First-principles data

| Compound | Space group | Case | Theory | Remark | Result |
|---|---|---|---|---|---|
| monoclinic hafnium oxide | P2_1/c | substitutional Nb impurity at the Hf site (Nb_Hf) | DD-RSH-CAM | - | minimum Nb–O interatomic distance in charge state +1 1.91 Å; off-centre displacement of the Nb atom at charge +1 0.04 Å; minimum Nb–O interatomic distance in charge state 0 1.99 Å; off-centre displacement of the Nb atom at charge 0 0.04 Å; minimum Nb–O interatomic distance in charge state -1 2.09 Å; off-centre displacement of the Nb atom at charge -1 0.05 Å |
| rutile SnO2 | P42/mnm | Ti on Sn's site next to a vacancy of Sn, in the lowest form on its migration path | DFT (r2SCAN) | not checked against measurements | lowest principal value of the force dipole tensor at defect charge q = -4, Fermi level at the top of the valence band (positive when it dilates the crystal) 6.3 eV; second-largest principal value of the elastic dipole tensor P_ij at q = -4 with the Fermi level at the valence band edge (positive sign for expansion) 9.1 eV; maximum principal elastic dipole, charge -4, E_F − E_VBM = 0 (positive for expansion) 9.9 eV |
| Mo(110) surface covered by half a monolayer of oxygen on triply coordinated sites in a (2×1) pattern | - | reaction BuSH → SBu* + H* (by S-H scission, on the surface's metal atoms; BuSH = butanethiol), cell footprint 1.12 nm² | r2SCAN+rVV10 | - | d_TS(S–H) of the bond cleaved in the reaction 1.52 Å; lower bound for the imaginary normal-mode frequency of the first-order saddle point 710 cm⁻¹; zero-point energy difference between the transition state and the separated reactants -0.08 eV |
| 5-layer stack of MoS2 in AbA BcB CaC AcA BaB stacking | - | stacking listed bottom to top, anions in uppercase | DFT (LDA) | not checked against measurements; the LDA lacks long-range dispersion | interlayer E_bind (per interface) 12.67 meV/Å^2 |
| RuAl (ruthenium aluminide) | Pm-3m | vacancy-assisted Fe migration, Ru-site substitutional–vacancy pair, vacancy also on the Ru site | optB86b-vdW on r2SCAN geometries | not checked against measurements; an upper bound; activation energies built on it missed their lab check | migration barrier in all three dimensions 2.25 eV; energy of the highest solute–vacancy exchange transition state above the lowest-energy solute–vacancy pair 1.90 eV |
| HCl attack on a Ge(OH)3-OSi(OH)3 cluster representing oxidized SiGe with Ge–O bond rupture in aqueous medium | - | 3 additional explicit water molecules, 1 M preassociated etchant, alternative associative pathway, not the lowest path found | LC-ωPBE-D3(BJ)/SMD//B3LYP-D4 | this method missed its lab check | activation free energy at 25 °C (largest rise from the reactants or any earlier minimum) 32.0 kJ mol⁻¹ |
| amorphous SiOₓ (x = 1.5) containing one interstitial Al atom | - | net charge +1, mean of the cells | DFT (r2SCAN) | not checked against measurements; the glass is a bond-switching model | diffusion barrier for 10 Å of travel starting at the global-minimum site 2.06 eV |
| reaction Ru(cymene)(chd)* + O* → Ru(cyclo[C(C(CH3)2)CHCHC(CH3)CHCH])(chd)* + OH* on Ru(0001) | - | chd: 1,3-cyclohexadiene, cymene: p-cymene | r2SCAN+rVV10//rev-vdW-DF2 | the same calculation in rev-vdW-DF2 missed its lab check | transition-state energy relative to the separately adsorbed reactants 1.54 eV |
| amorphous In-Ga-Zn oxide (In:Ga:Zn = 3:2:1) | - | In atom (neighbours O at 2.14, 2.16, 2.17 and 2.27 Å; H at 1.79 Å; nearest metal Ga at 2.98 Å; 1.79 Å from the defect) at an O vacancy holding two H (charge +2; as one H on metal and a hydroxyl; the missing O was bonded to 2 In and 1 Zn; nearest metals In at 1.9 Å, Zn at 2.3 Å, In at 2.6 Å, Ga at 2.9 Å and Ga at 3.3 Å) | r2SCAN ΔSCF | not checked against measurements; a learned potential made the glass; without the cell's charged background, about 0.2 eV higher per unit of positive charge | ΔBE(In 3d) relative to the In mean in the defect-free film 0.59 eV |
| AlMe2Cl adsorbed on α-quartz SiO2(0001) with 9.7 F per nm² | - | coverage 0.70 per nm², intact | HSE06-D3//r2SCAN+rVV10 | not checked against measurements; at best metastable, as a reacted form is lower in r2SCAN+rVV10 | adsorption energy with respect to 1/2 (AlMe2Cl)2(g) 0.15 eV |
| gaseous TaS2⁻ | - | singlet, anion of: tantalum disulfide | ωB97X-D3(BJ) | - | vibrational wavenumber in the harmonic approximation (mode 1 out of 3, lowest first) 119 cm⁻¹; vibrational wavenumber in the harmonic approximation (mode 2 out of 3, lowest first) 504 cm⁻¹; vibrational wavenumber in the harmonic approximation (mode 3 out of 3, lowest first) 514 cm⁻¹ |
| zinc blende AlN with Ca on 18.8% of the cation sites and compensating vacancies on 6.25% of the N sites | - | stress-free, one quasi-random Al39Ca9N45 cell | r2SCAN+rVV10 | not checked against measurements | relative energy (wurtzite phase = 0) 149.8 meV per formula unit |
| aqueous species Si(OSiH3)2(CH3)–OSiH3 | - | reactant, before attack at the bond written as a dash | ωB97M-V/SMD//B3LYP-D4 | - | Si(central)–O(leaving) Wiberg index 0.72; intrinsic atomic orbital (IAO) charge on the Si center 1.84 e; q_IAO(leaving O) -1.01 e; HOMO level -10.901 eV; LUMO eigenvalue (state may have diffuse character) 0.839 eV |
| Rh | Fm-3m | F trapped at a vacancy, F next to 9 Rh, including the vacancy's formation, F taken from F2 gas | RPBE on rescaled r2SCAN geometries | not checked against measurements | energy of solution ΔE_sol (ZPE not included) 1.34 eV; ZPE-corrected solution energy (ZPE from r2SCAN) 1.33 eV |
| dissociative electron attachment to gas-phase CH2FCHF producing CH2F⁻ and CHF | - | parent molecule: 1,2-difluoroethyl radical | B2GP-PLYP-D3(BJ)//ωB97X-D3(BJ) | not checked against measurements | thermodynamic energy threshold E_thr at 0 K 3.72 eV |
| ZnTe (zinc telluride) | - | N-H pair (N_Te–H_i), q = 0, C3v | DFT (r2SCAN) | - | bond length r(H–N) at the defect centre (64-site cell, one-point Brillouin-zone sampling) 1.026 Å; net spin magnetic moment 0 μB |
| glassy Si4O5N2 | - | one Ne atom | PBE0-D3(BJ) on r2SCAN+rVV10 geometries | not checked against measurements; a learned potential made the glass; in some cells the top is approximate, as no saddle converged, or the barrier is only a lower bound for its path | permeation energy barrier ΔE_perm (top of the easiest pathway through the glass, with the free gas as zero), median value for 5 cells 0.82 eV; median diffusion activation energy E_D (5 cells, maximum along the most favourable pathway through the glass, measured from the most stable site) 0.91 eV |
| Ta5GeB2 | I4/mcm | r2SCAN structure | hybrid DFT (HSE06) | - | product of bulk resistivity and electron mean free path for current along a, with constant mean free path 18.3 ×10⁻¹⁶ Ω m²; (ρ₀λ)_c, constant mean free path 21.3 ×10⁻¹⁶ Ω m²; ratio λ/⟨σ⟩ of mean free path to direction-averaged conductivity (constant λ) 19.2 ×10⁻¹⁶ Ω m² |
| HfO2 (Pca2₁) doped with Zr at 25% of the cation sublattice | - | 0 GPa, Hf24Zr8O64 quasirandom supercell, single configuration, single domain, 1-axis on the long axis, 3-axis on the polarization vector as defined from cubic fluorite | hybrid DFT (HSE06) | not checked against measurements | piezoelectric coefficient d33 -1.7 pm/V; piezoelectric coefficient d31 -3.8 pm/V; piezoelectric coefficient d32 -1.7 pm/V; piezoelectric coefficient d15 -3.4 pm/V; piezoelectric coefficient d24 5.8 pm/V; d33,f of a substrate-clamped film along the c axis -3.21 pm/V |
| a free-standing (101) film of 2 cation layers cut from anatase (I41/amd) TiO2 | - | bare | r2SCAN+rVV10 | not checked against measurements | cation Bader charge averaged over cation layer 1 on both sides (layer 1 = outermost) 2.30 e |
| Ag in place of one Co atom 0.9 Å below the Co/Si-terminated CoSi(100) surface | - | Ag relaxes off the site | r2SCAN+rVV10 on rescaled rev-vdW-DF2 geometries | the same calculation in rev-vdW-DF2 missed its lab check on pure metals; the slab may have a lower magnetic state; the clean slab may be magnetic | Ag-on-Co substitutional formation energy E_form with chemical potentials from the elemental solids (Co ferromagnetic) 1.23 eV |
| Si-Si scission by OH⁻(aq) (Si model cluster: SiH(OH)2-SiH3) | - | 3 additional explicit water molecules, 1 M etchant, associative mechanism | ωB97M-V/C-PCM//B3LYP-D4 | this method missed its lab check | G(reactant complex) − G(separated reactants) at 25 °C -13.0 kJ mol⁻¹; free energy of TS1 (Si–O formation with H transfer) relative to the isolated reactants at 25 °C 26.2 kJ mol⁻¹; free energy of intermediate 1 (adduct) at 25 °C with respect to the separated reactants 0.2 kJ mol⁻¹; Gibbs energy change from the separated reactants to transition state 2 (Si–Si bond scission) at 25 °C 4.5 kJ mol⁻¹; ΔG of the second intermediate vs. separated reactants (bond broken, new group bound to the center, 25 °C) -36.1 kJ mol⁻¹; G_rel of the 3rd TS (H transfer, T = 25 °C, zero at separated reactants) -28.6 kJ mol⁻¹ |
| amorphous indium gallium zinc oxide with an atomic ratio of In:Ga:Zn = 2:1:3 | - | Zn atom (bonded to 4 O; to 5 O without the defect; 3.13 Å from the defect) at interstitial H (charge -1; as H on metal; nearest metals Ga at 1.6 Å, Ga at 2.0 Å, Zn at 2.6 Å, Zn at 3.1 Å and In at 3.3 Å) | DFT (r2SCAN) | such values missed their lab check; a learned potential made the glass; usually not the lowest form at this charge | QCC C_Q for Zn-67 47.5 MHz; EFG tensor asymmetry 0.43 |
| MgO (magnesium oxide) | - | substitutional Ag impurity at the Mg site (Ag_Mg), 1×10²⁰ cm⁻³ of defects in the -1 charge state, neglecting phonon-carrier scattering | HSE06 (partly with r2SCAN force constants) + T-matrix and Boltzmann transport | the same calculation in r2SCAN missed its lab check on dopants that give free carriers | lattice thermal conductivity at 300 K with defect scattering from the mass difference only 44.7 W/m·K |